Computed values

| crystal | system | method | remark | O 1s XPS binding energy shift (initial-state approximation) referenced to the mean of all O sites in the defect-free film [eV] | O 1s BE shift (initial state only, same atom, defective minus pristine) [eV] |
|---|---|---|---|---|---|
| amorphous InGaZnO4 (cooled at 3 K/ps) | O atom (bonded to 3 In and 1 Zn; 3.18 Å from the defect) at an O vacancy holding one H (charge +1; as H on metal; the missing O was bonded to 1 In, 1 Ga and 1 Zn; nearest metals In at 1.7 Å, Ga at 2.1 Å, Zn at 2.2 Å, Zn at 2.8 Å and Ga at 3.0 Å) | r²SCAN | not checked against measurements; a learned potential made the glass; without the cell's charged background, about 0.2 eV higher per unit of positive charge; with the core hole its sign may differ | -0.28 | 0.02 |